[revTPSS] KSnAs in P63mc, (10-10) surface, 14.2 Å film (remark: doubtful: the cells may differ in a second way, such as a distortion that only some of them made, so their differences needn't come from the stated change): E_vac − EF = 3.33 eV
[DFT (LDA)] CdI2-type FeI2, sheet, thickness of 4 layers: electronic density of states near the Fermi level (within about 0.2 eV) = 1.299 states/eV per atom, spin polarization P close to the Fermi level = -95.04 %, maximum atom-resolved spin moment = 3.377 Bohr magnetons
[DFT-HSE06] BaTe3 in P-42_1m, no. 113, (100) facet, 11.9 Å thin film: calculated electronic band gap = 1.51 eV
[SCAN] GaSb, (110) facet, 8.6 Å thin film: valence band maximum below the vacuum level = 4.63 eV [expt.: ionisation energy = 4.76 eV (single crystal, (110) face, photoelectric threshold)]
[DFT-PBE] CaInAlO4 in R3m, no. 160 (remark: doubtful): directional harmonic mean hole mass ⟨1/mh*⟩⁻¹ = 8.177 m_0
[DFT-PBEsol] HfTiGe2Si2 in C2, (100) surface, 8.7 Å film: nearest-neighbor distance averaged over all atoms = 2.584 Å, z_max − z_min of the slab's atomic positions = 6.661 Å, closest atom–atom distance = 2.552 Å
[PBE+D3] Ga6As2SbP3 in Cm, no. 8 (remark: doubtful: it includes the strain energy of another functional's geometry): enthalpy of mixing ΔH_mix from the Cmc21 end members Ga3AsSb2 and Ga3AsP2 = 24.15 meV atom⁻¹
[DFT-PBE] Ba4Sr in I4/m, no. 87, (100) facet, 10.8 Å thin film: electronic density of states near the Fermi level (within about 0.2 eV) = 0.861 states/eV per atom
[DFT-PBEsol] SrAu2O4 in I4_1/a, no. 88, Sc substitutional on Sr (Sc(Sr)), 1-in-4 replacement (remark: doubtful): total spin moment per cell = 0.012 Bohr magnetons, maximum atom-resolved spin moment = 0.001 Bohr magnetons
[PET-MAD-S 1.6 (machine-learned potential)] In2Ga3AsN4 in P1: K0 = 133 GPa
[DFT-PBE] NaAuF4 in I4/mcm, neutral Na interstitial, 24-atom cell, from the pure elements (remark: doubtful): formation energy = -2.26 eV
[DFT-PBE] W2MoO9 in Cmmm, no. 65: atomic volume = 15.2 A^3/atom
[DFT-r2SCAN] YMn6SnSi3Ge2 in P-6m2, no. 187: magnetization M = 0.98 μB/atom
[revTPSS] Y2Hf2O7 in C2/m (remark: doubtful: it includes the strain energy of another functional's geometry): E_form = -3.49 eV atom⁻¹
[MACE-MPA-0 (machine-learned potential)] Ba2GeSe2TeS in Pm, no. 6: atomic volume = 33.5 A^3/atom
[DFT-PBEsol] galena (PbS) in Fm-3m, (110) surface, 12.5 Å film: electron affinity = 3.60 eV [expt.: PbS (Fm-3m): electron affinity = 4.6 eV (300 K)]
[DFT (LDA)] W3Re in Immm, (010) surface, 6.6 Å film: E_vac − EF = 5.12 eV
[DFT-PBE] SiO2 in I-4, no. 82, (110) facet, 12.3 Å thin film: valence band maximum below the vacuum level = 7.85 eV [expt.: SiO2 (amorphous): ionisation energy = 9.4 eV]
[DFT-PBEsol] PtSSe in P3m1, no. 156, P substitutional on Se (P(Se)) (site 3 of 4), 1-in-12 replacement (remark: doubtful: the average over energy may be far from the value at the Fermi level itself, and can even change the other way): electronic density of states near the Fermi level (within about 0.4 eV) = 0.212 states/eV per atom
[DFT (LDA)] W2V2S7Se in Pm, Cl substituting for S (site 4 of 7), 14.3% Cl (remark: doubtful): electronic density of states near the Fermi level (within about 0.4 eV) = 0.264 states/eV per atom
[DFT-PBEsol] In5Sc3N8 in Cmm2, no. 35, Zn substitutional on In (Zn(In)) (site 3 of 4), 10% Zn substitution: calculated largest energy gap near the Fermi level = 0.885 eV, calculated E_LUMO − E_HOMO = 0.000 eV
[PET-OMat-S (machine-learned potential)] NiPt2Pd3Si3 in Amm2, no. 38: E_form = -0.66 eV atom⁻¹
[PBE+D3(BJ)] WSSe in P3m1, Sb substituting for Se (site 2 of 4), 1 in 12: a-axis lattice constant = 3.215 Å, lattice parameter c = 25.12 Å, avg. dopant–NN distance (3 neighbors) = 2.785 Å, volume change per atom = 0.748 %
[PBE+D3(BJ)] TlGaTeS in R3m, no. 160, sheet, thickness of 4 layers: D(EF) = 0.239 states/eV per atom
[DFT-PBEsol] Si6CSn3Ge2 in Cm, no. 8 (remark: doubtful: it includes the strain energy of another functional's geometry): E_form = 0.28 eV atom⁻¹
[WC] Ni in Fm-3m, (111) surface, 16.3 Å film (remark: doubtful: it includes the strain energy of another functional's geometry): surface energy σ = 2.26 J m⁻² [expt.: Ni (Fm-3m): mean surface energy = 1.94 J/m² (at melting point, in vacuum, zero creep)]
[DFT-r2SCAN] Al2PSb in P3m1, no. 156, neutral Sb on the P site (Sb(P)), 36-atom cell, μi = μi(pure element): formation energy = 0.73 eV
[PET-OMAD-S (machine-learned potential)] SnSi2Ge3 in Pmn2_1, no. 31: atomic volume = 23.5 A^3/atom
[r²SCAN+D4] Sb2Se2Te in R-3m: calculated electronic band gap = 0.53 eV
[SevenNet-0 (machine-learned potential)] alpha-CsCl, (110) facet, 8.6 Å thin film: surface energy σ = 0.13 J m⁻²
[DFT-PBEsol] AlBN2 in Cm, no. 8, (010) facet, 8.2 Å thin film: surface energy σ = 1.51 J m⁻²
[WC] GaAlSb2 in Cm, no. 8, (010) facet, 5.5 Å thin film: electronic density of states near the Fermi level (within about 0.2 eV) = 0.265 states/eV per atom